At the DFT (PBEsol) level, LiSr2RuO6 (#87) (remark: doubtful) shows a formation energy from the elements of -1.98 eV/atom. At the hybrid DFT (HSE06) level, Pb3SnS3Se (#160) shows an a of 4.228 angstrom, a c of 41.46 angstrom, a ρ of 7.104 g/cc, a mean NN distance of 2.965 angstrom and a shortest nearest-neighbor distance of 2.912 angstrom. According to optB88-vdW, a thin film exposing the (110) face of ScAu (thickness ~14 Å, Mn replacing the outermost Sc atoms) has a DOS within ~0.2 eV of E_F of 0.726 states/eV per atom, a spin polarization P close to the Fermi level of -18.54 % and a max. atomic spin moment m_s of 4.161 Bohr magnetons. At the DFT (r2SCAN) level, the (110) V3Fe2 surface (#123) (4.1 Å thin film) (remark: doubtful) shows a net spin moment of 0.22 Bohr magnetons per atom. According to MACE-MPA-0 (machine-learned potential), Ti2V2CN3 (#166) (remark: without LO-TO splitting) has a highest Γ-point phonon frequency of 628 1/cm. According to DFT (r2SCAN), NiCu3 (#139) has a DOS within ~0.2 eV of E_F of 0.344 states/eV per atom. At the DFT (PBEsol) level, Eu substituting for Y (site 2 of 4) in Ba3Y4O9 (R3) (1 in 8) shows an a of 6.060 angstrom, a c of 25.34 angstrom, an average nearest-neighbor distance at the 6-coordinate dopant site of 2.358 angstrom and a relative variation of the volume per atom of 0.630 %. At the hybrid DFT (HSE06) level, the (110) TiV2 surface (#139) (6.4 Å thin film) shows an E_vac − E_F of 4.78 eV. At the DFT (PBEsol) level, the (010) surface of Ga2AlP2Sb (Cm) (6.0 Å film) shows a surface energy of 0.79 J/m2. At the hybrid DFT (HSE06) level, the (001) NbSi surface (#198) (10.0 Å thin film) shows an E_vac − E_F of 3.99 eV. At the hybrid DFT (HSE06) level, the (10-10) SrRh2 surface (#194) (9.3 Å thin film) shows a DOS within ~0.2 eV of E_F of 0.582 states/eV per atom. According to DFT (PBEsol), La4Ga3Tl (Pmm2) has a DOS within ~0.4 eV of E_F of 1.130 states/eV per atom.